Simulation summary

Na₂MgSnS₄ (space group I4̄2m) | LDA | formation energy -1.05 eV per atom
CrPd9Ag2 (space group P4/mmm), spins ferromagnetic | r²SCAN | formation energy -0.07 eV per atom
PbTaNO2 (space group Imma) | HSE06 | formation energy -1.63 eV per atom
VSi (space group Fm3̄m) | AM05 | formation energy -0.04 eV per atom